DFT results

* Mg5Zr4 (I4/mmm): PBEsol lowest optical phonon at the zone centre (negative if imaginary) 109.3 cm⁻¹
* Co2Sn3 (P-4c2), -1% biaxial strain in the (001) plane: PBEsol density of states within about 0.4 eV of the Fermi level 0.722 states/eV per atom, mean in-plane stress, positive in tension -2.142 GPa
* Ba4Pt (Pm-3m): r2SCAN density 4.770 g/cm³, mean distance to the nearest neighbour 3.452 Å, lattice constant a 6.375 Å, mean distance from the Pt site to its 6 nearest neighbours 3.188 Å
* B$_3$CZr$_4$ (Pm$\bar{3}$m, cubic): PET-OMAD-S (machine-learned potential) volume 13.9 Å³/atom
* HgMg$_2$SeTe$_3$Zn (Pmm2, orthorhombic): TASK hole mass (harmonic mean over directions) 0.405 m_e
* CHf$_2$Mn$_2$Si$_2$ (I4/mmm, tetragonal): HSE06 (remark: doubtful; without LO-TO splitting) top optical phonon 744 cm-1
* CuS$_2$Zn (P3m1, trigonal): SevenNet-l3i5 (machine-learned potential) (remark: without LO-TO splitting) top optical phonon 299 cm-1
* LuAlCl6 (C2, No. 5): PET-OMAD-S+D3(BJ) (machine-learned potential) shear modulus (Hill average) 8.31 GPa, Young's modulus (Hill average) 20.99 GPa, Poisson's ratio (Hill average) 0.263
* ScIn2S4 (Imma), +1.5% shear strain between [100] and [001]: PBEsol density of states within about 0.4 eV of the Fermi level 0.396 states/eV per atom, energy relative to the unstrained cell 0.401 meV/atom, shear stress 0.378 GPa
* antifluorite K2O (Fm-3m): HSE06 calculated smallest direct gap 3.585 eV, shear modulus (Hill average) 14.18 GPa, Young's modulus (Hill average) 36.92 GPa, elastic constant C11 67.80 GPa, elastic constant C12 12.76 GPa, elastic constant C44 8.78 GPa
* Ag$_3$Ta$_5$ (Cmm2, orthorhombic): HSE06 energy of formation 0.18 eV/atom
* Ruddlesden–Popper Li$_2$Nb$_2$O$_7$Sr (I4/mmm, tetragonal), under biaxial strain of +1% in the (001) plane, other dimensions fixed: mTASK calculated band gap 2.67 eV
* Nb15Co (Cmmm), +1.6% uniaxial strain along [010], other dimensions held: r2SCAN density of states within about 0.4 eV of the Fermi level 1.153 states/eV per atom, energy relative to the unstrained cell 2.947 meV/atom, uniaxial stress, positive in tension 3.280 GPa
* GeMnSm (P4/nmm, tetragonal): r2SCAN calculated band gap 0.00 eV
* Au$_3$Ca$_2$Ga$_4$Ni (P$\bar{4}$m2, tetragonal), biaxially strained by +2.4% in the (100) plane: HISS calculated band gap 0.00 eV
* Br$_3$ClI$_2$Ti$_2$ (Pm, monoclinic), applied [001]–[010] shear of +3%: LDA (remark: doubtful: the gap is so narrow that the bands may be crossed or inverted) calculated smallest direct gap 0.120 eV